DFT results

We ran DFT (LDA) on TaAs2 in I4/mmm (on the lattice of WAs2) (remark: doubtful) and found that its mean Fermi velocity is 4.573 10⁵ m/s.
When B2 cobalt aluminide in Pm-3m, cubic (under an applied pressure of 2.5 GPa) is calculated with DFT (PBEsol) (remark: doubtful), the mean Fermi velocity is 2.970 10⁵ m/s.
We ran DFT (PBE) on L10 AuCu in P4/mmm (at 1.5 GPa) (remark: doubtful) and found that its mean Fermi velocity is 10.98 10⁵ m/s.
We ran DFT (PBEsol) on the Ir-Ag compound IrAg3 in Pmm2, orthorhombic (in the unit cell of CoAg3) (remark: doubtful) and found that its mean Fermi velocity is 3.819 10⁵ m/s.
We ran DFT (PBE) on L12 VPt3 ((111) in-plane biaxial strain of -1.5%, no out-of-plane cell relaxation) (remark: doubtful) and found that its mean Fermi velocity is 2.625 10⁵ m/s.
We ran DFT (LDA) on the Ru-Co-Ga compound RuCoGa2 in Fm-3m, cubic and found that its mean Fermi velocity is 5.313 10⁵ m/s, its shear modulus (Hill average) is 95.84 GPa, its Young's modulus (Hill average) is 250.9 GPa, its elastic constant C11 is 327.9 GPa, its elastic constant C12 is 164.5 GPa and its elastic constant C44 is 106.6 GPa.
When B2 AlRh in Pm-3m is calculated with DFT (PBE), the mean Fermi velocity is 4.872 10⁵ m/s, the shear modulus (Hill average) is 90.77 GPa, the Young's modulus (Hill average) is 235.8 GPa, the elastic constant C11 is 287.9 GPa, the elastic constant C12 is 149.4 GPa and the elastic constant C44 is 108.8 GPa.
We ran DFT (PBEsol) on the Fe-Co-Pt compound Fe2CoPt in Cmmm, orthorhombic (in the unit cell of Fe2CoNi) and found that its mean Fermi velocity is 2.884 10⁵ m/s and its largest spin moment on one atom is 2.357 μB.